DFT results

Crystal  Case  Functional  Remark  d(C–O) at the transition state for the bond being cleaved [Å]  Magnitude of the TS imaginary frequency with the slab atoms held fixed [cm⁻¹]  Bader charge on the adsorbate in the transition state (net) [e]  ZPE correction to E$_{a}$,fwd [eV]
CH$_{3}$OH* dissociation to CH$_{3}$* and OH* on the Si termination of ZrSi$_{2}$(021) (c < a < b setting)  -  rev-vdW-DF2  a lower path, on which other bonds change too, may exist  2.10  411  -0.52  -0.15
cleavage of oxygen from surface-bound CH$_{3}$C(O)CHC(CH$_{2}$)O, with CH$_{3}$CCHC(CH$_{2}$)O and O both staying adsorbed, on Ni$_{2}$Al$_{3}$(10-11) terminated by aluminum  -  rev-vdW-DF2  -  2.08  162  -3.37  -0.05
HCHO(a) → CH$_{2}$(a) + O(a) on the Rh(100) facet  -  rev-vdW-DF2  -  2.12  354  -0.77  -0.09
HCOOH* → HCO* + OH* on Ru(0001) precovered with 11.8 F atoms/nm²  supercell area of 1.02 nm²  rev-vdW-DF2  the barrier may be too high, as the path starts above the reactants' lowest state  2.09  202  -0.29  -0.11